r2SCAN meta-GGA gives a nitrogen substitutional next to a gold substitutional in diamond cubic Si (q = +1, point group Cs) a mean distance from N to 3 Si neighbours (for the defect's N, 64-site cell, one k-point) of 1.859 Å and a net spin moment of 1 μB.
HSE06 at r2SCAN's lattice predicts that a nitrogen atom occupying a carbon lattice site next to a chlorine atom occupying a carbon lattice site in 4H-SiC (4H polytype, 0 charge state, C1 symmetry) (remark: the structure may be metastable in r2SCAN) has a mean distance from N to 3 Si neighbours (for the defect's N) of 1.755 Å.